amorphous oxide of In and Zn in the atomic ratio 1:3, Zn atom (bonded to 4 O; 4.00 Å from the defect) at an O vacancy holding two H (charge 0; as two H on metals; the missing O was bonded to 2 In and 2 Zn; nearest metals Zn at 1.9 Å, Zn at 2.3 Å, In at 2.4 Å, In at 2.6 Å and Zn at 2.7 Å) / r²SCAN (remark: such values missed their lab check; a learned potential made the glass; includes a lasting rearrangement of the glass) / quadrupole coupling C_Q of ⁶⁷Zn 13.8 MHz / field-gradient asymmetry η 0.74
reaction Ti(N(CH3)2)2N* + H* → Ti(N(CH3)2)N* + HN(CH3)2* on N/Ti-terminated TiN(100) / optB88-vdW//rev-vdW-DF2 (remark: the same calculation in rev-vdW-DF2 missed its lab check; the saddle is only one stage's, and another may be higher; DFT didn't follow the whole path) / activation barrier from the separately adsorbed reactants 1.56 eV
gas-phase reaction IrCp(cod) → IrCp + cod, cod: 1,5-cyclooctadiene / a collision-limit estimate on ωB97M-V//PBE0-D3(BJ) (remark: not checked against measurements) / log10 of an upper bound on the high-pressure rate constant in s⁻¹ (200 °C) -32.9 / log10 of an upper bound on the high-pressure rate constant in s⁻¹ (300 °C) -23.6 / log10 of an upper bound on the high-pressure rate constant in s⁻¹ (400 °C) -17.0
fluorinated (-111)-oriented slab of monoclinic HfO2 with 18.3 × 10¹⁴ fluorine atoms per cm², reaction Hf* + 4 F* + C2H6(g) → Hf vacancy + HfF3(C2H5)(g) + HF(g) at a top Hf atom (originally bonded to already come out onto the surface, 6.3 Å from its site, and has 6 F), 1.31 nm² supercell with the surface rebuilt / rev-vdW-DF2//r²SCAN+rVV10 (remark: r2SCAN+rVV10 missed its lab check on which materials etch; the surface has many rebuilt forms, and lower ones may exist; the surface is metastable, as it has a lower form) / overall reaction energy per atom removed 4.52 eV
(Li, B)-codoped w-ZnO with Li on 8.33% and B on 8.33% of cation sites, fully relaxed Zn40Li4B4O48 supercell, one special quasi-random structure / DFT-LDA (remark: not checked against measurements) / lattice constant a 3.152 Å / lattice constant c 5.047 Å
NbSi2 (P6222), interstitial Si / PBEsol + transition-state theory with r²SCAN vibrations (remark: the same calculation in r2SCAN missed its lab check on diffusion in compounds) / log10 of the defect's own diffusion coefficient in cm²/s at 300 °C (in the basal plane) -5.9
gas-phase reaction SiH2(PH3) → SiH2 + PH3 / a collision-limit estimate on r²SCAN-D4//PBE0-D3(BJ) (remark: not checked against measurements) / log10 of an upper bound on the high-pressure rate constant in s⁻¹ (200 °C) 3.1 / log10 of an upper bound on the high-pressure rate constant in s⁻¹ (300 °C) 5.5 / log10 of an upper bound on the high-pressure rate constant in s⁻¹ (400 °C) 7.1
tungsten (W), point defect Sb_W / RPBE (remark: the same calculation in PBEsol missed its lab check) / isotropic principal value of the elastic dipole (positive if it expands the crystal) 7.0 eV
bare Mo(110) vs. a-SiO2 (4.1 OH/nm²), initial uptake of dichlorobis(cyclopentadienyl)hafnium with no inhibitor, p_precursor = 10 Pa / transition-state theory on rev-vdW-DF2//r²SCAN+rVV10 (no better than guessing on published processes) (remark: this method missed its lab check on sticking probabilities; first steps on ideal surfaces, not a film's selectivity; one patch of a glass that a learned potential made; the reference surface relaxed to a lower form; the slab has a lower form; this approach missed its lab check on selectivity; uptake on Mo(110) may be too high; uptake on SiO2 may be too low) / log10 of the uptake rate on Mo(110) over that on SiO2 (150 °C) 3.9 / log10 of the uptake rate on Mo(110) over that on SiO2 (250 °C) 4.5 / log10 of the uptake rate on Mo(110) over that on SiO2 (350 °C) 4.9
surface reaction CO(a) → C(a) + O(a) on the Ru(0001) facet / rev-vdW-DF2 (remark: not checked against measurements) / reaction energy (each species adsorbed separately) -0.25 eV
substitutional Al on the Ir site at the 52.2° Σ75 (3 -4 0)/(2 -11 10) asymmetric grain boundary in CsCl-type IrAl, 5.95 antisites per square nanometer, most stable of the structures examined / r²SCAN (remark: not checked against measurements; a lower structure may exist) / segregation energy from a substitutional site in bulk IrAl (negative if bound) (mean per antisite atom) -1.93 eV
gas-phase reaction WMe5 → WMe4 + Me / a collision-limit estimate on CCSD(T)//PBE0-D3(BJ) (remark: not checked against measurements) / log10 of an upper bound on the high-pressure rate constant in s⁻¹ (200 °C) -1.5 / log10 of an upper bound on the high-pressure rate constant in s⁻¹ (300 °C) 1.9 / log10 of an upper bound on the high-pressure rate constant in s⁻¹ (400 °C) 4.3